Computed values

- Ca$_6$ZrO$_8$ (space group Fm$\bar{3}$m, cubic), temperature: 300: Boltzmann equation in PBEsol directionally averaged lattice thermal conductivity κ$_l$ at 300 K from the phonon BTE with PBEsol force constants 6.69 W/(m K), lowest directional κ$_L$ at 300 K from the PBEsol phonon Boltzmann transport equation 6.69 W/(m K), ratio of κ$_{ph}$ in the most conductive direction to that in the least conductive (300 K, Boltzmann equation, PBEsol) 1.00, average fractional linewidth Γ/ω at T = 300 K from the phonon BTE with PBEsol force constants 2.22 %, fraction of lattice thermal conductivity due to wave-like tunneling at 300 K from the Boltzmann transport equation with PBEsol 6.41 %
- zinc-blende MgTe, temperature: 300: Boltzmann equation in PBEsol directionally averaged lattice thermal conductivity κ$_l$ at 300 K from the phonon BTE with PBEsol force constants 10.73 W/(m K), lowest directional κ$_L$ at 300 K from the PBEsol phonon Boltzmann transport equation 10.73 W/(m K), ratio of κ$_{ph}$ in the most conductive direction to that in the least conductive (300 K, Boltzmann equation, PBEsol) 1.00, average fractional linewidth Γ/ω at T = 300 K from the phonon BTE with PBEsol force constants 1.20 %, fraction of lattice thermal conductivity due to wave-like tunneling at 300 K from the Boltzmann transport equation with PBEsol 1.00 %
- Li$_2$MgSiS$_4$ (space group Pmn2$_1$, orthorhombic), temperature: 300: Boltzmann equation in PBEsol directionally averaged lattice thermal conductivity κ$_l$ at 300 K from the phonon BTE with PBEsol force constants 7.28 W/(m K), lowest directional κ$_L$ at 300 K from the PBEsol phonon Boltzmann transport equation 4.63 W/(m K), ratio of κ$_{ph}$ in the most conductive direction to that in the least conductive (300 K, Boltzmann equation, PBEsol) 1.86, average fractional linewidth Γ/ω at T = 300 K from the phonon BTE with PBEsol force constants 1.20 %, fraction of lattice thermal conductivity due to wave-like tunneling at 300 K from the Boltzmann transport equation with PBEsol 2.19 %
- cubic GaAs, temperature: 300: Boltzmann equation in PBEsol directionally averaged lattice thermal conductivity κ$_l$ at 300 K from the phonon BTE with PBEsol force constants 38.03 W/(m K), lowest directional κ$_L$ at 300 K from the PBEsol phonon Boltzmann transport equation 38.03 W/(m K), ratio of κ$_{ph}$ in the most conductive direction to that in the least conductive (300 K, Boltzmann equation, PBEsol) 1.00, average fractional linewidth Γ/ω at T = 300 K from the phonon BTE with PBEsol force constants 0.68 %, fraction of lattice thermal conductivity due to wave-like tunneling at 300 K from the Boltzmann transport equation with PBEsol 0.38 % [experiment: thermal conductivity 0.455 W/(cm K) (zincblende, 300 K)]